First-principles data

Formula; Space group; Theory; Mean distance from the Ni site to its 15 nearest neighbours [Å]
MnNi2CoB2; Cm; PBEsol; 2.456